## amorphous indium-gallium oxide (1:5 In:Ga), Ga atom (bonded to 4 O; 2.88 Å from the defect) at interstitial H (charge +1; as a hydroxyl; nearest metals Ga at 2.4 Å, Ga at 2.6 Å, Ga at 2.9 Å, Ga at 2.9 Å and In at 3.1 Å)
LAK on r2SCAN geometries results
remark: such values missed their lab check; a learned potential made the glass; includes a lasting rearrangement of the glass
gallium-71 quadrupolar coupling C_Q: 22.0 MHz